Computed values

Formula & Symmetry & Functional & Result \\
\hline
Fe$_{2}$Pt$_{3}$Ni$_{3}$ & P4mm & LDA (VWN) & average DOS within approximately ±0.2 eV of the Fermi level 0.983 states/eV per atom; spin polarization near E$_{F}$ -53.51 %; largest single-site spin moment (m$_{max}$) 2.936 μB \\
ordered NbS$_{1.5}$Se$_{0.5}$ & P3m1 & DFT (r2SCAN) & average DOS within approximately ±0.2 eV of the Fermi level 0.853 states/eV per atom \\